Computed values

Task: estimate the PBE result for Sr2TiMnO6 in Fm-3m (under +5.4% shear between [001] and [110]) (remark: doubtful).
Answer: directional harmonic mean hole mass ⟨1/m_h*⟩⁻¹ 2.850 m0

Q: What does LDA give for FeCo2NiB4 in Pm (+1% equibiaxial strain in (010))?
A: The volume is 7.5 Å³ per atom.

Q: What does PET-OMat-S (machine-learned potential) give for ZrW3Si4 in Pmm2 (remark: doubtful: it relaxed to a cell whose proportions differ from the given one's by over 8%; without LO-TO splitting)?
A: The highest phonon wavenumber at q = 0 (without LO–TO splitting) is 420 cm-1.

Q: What does PBEsol give for Sc2InGaO6 in P-6m2 (at 6 GPa)?
A: The volume change is -3.093 %.

Q: What does GFN1-xTB (tight binding) give for NbWS4 in Cm (+1.2% equibiaxial strain in (100))?
A: The electronic DOS in a window of about ±0.2 eV centered on the Fermi energy is 0.772 states/eV per atom and the direction-averaged in-plane stress σ_ip (positive for tension) is 2.091 GPa.

Task: estimate the PBEsol result for IrCu3 in Cmmm (lattice fixed to that of NiCu3).
Answer: mean NN distance 2.373 Å and avg. NN distance at the Ir site (14 neighbors) 2.648 Å

Q: What does GFN1-xTB (tight binding) give for SiGe in P21?
A: The volume is 21.3 Å³ per atom.

Task: estimate the r2SCAN result for SrCaPbTiO6 in I-4 (-1.5% equibiaxial strain in (001)).
Answer: volume 12.6 Å³ per atom

Q: What does r2SCAN give for W3GeSi5 in Cm (uniaxially strained by -1.5% along [010]) (remark: doubtful)?
A: The electronic DOS in a window of about ±0.2 eV centered on the Fermi energy is 0.076 states/eV per atom.

Q: What does MACE-MPA-0+D3(BJ) (machine-learned potential) give for PbSi5N8 in R-3m?
A: The volume is 9.4 Å³ per atom.

Task: estimate the LDA result for MgZn2O3 in P3m1 (-3% biaxial strain in the (10-10) plane).
Answer: volume 11.2 Å³ per atom

Task: estimate the PBEsol result for HfZr2VO8 in Amm2 (remark: doubtful: the average over energy may be far from the value at the Fermi level itself, and can even change the other way).
Answer: electronic DOS in a window of about ±0.4 eV centered on the Fermi energy 0.180 states/eV per atom

Q: What does PET-MAD-S 1.6 (machine-learned potential) give for HfTiWN3 in P3m1 (remark: doubtful: it relaxed to a cell whose proportions differ from the given one's by over 8%)?
A: The bulk modulus is 218 GPa.

Task: estimate the PBE result for cubic BaRuO3 (remark: doubtful).
Answer: electronic DOS in a window of about ±0.2 eV centered on the Fermi energy 0.578 states/eV per atom and largest on-site spin moment 0.888 μ_B

Q: What does PBE+U give for GdY4Zn5 in P4/mmm?
A: The largest on-site spin moment is 7.060 μ_B.

Task: estimate the PBE result for LaAgZnAs2 in P3m1.
Answer: calculated lowest direct band-gap energy E_dir 0.212 eV